compound; symmetry; system; functional; remark; result
K4Cu4SeS3; Imm2, #44; (010) biaxial strain, ε = -2.4%; PBEsol; without LO-TO splitting; ω_max(Γ) 368 cm^-1
iron oxide (FeO); P42/mmc, #131; -; r²SCAN; "not the ground state; doubtful: the cell isn't fully relaxed"; lowest optical phonon frequency at Γ (imaginary shown as negative) 94.82 cm^-1
Ba2AlSbO6; Fm-3m; -; HISS+SOC; without LO-TO splitting; ω_max(Γ) 773 cm^-1
Ag2CoSnS4; I-42m; -; HSE06; not the ground state; magnetic moment per atom 0.38 μB/atom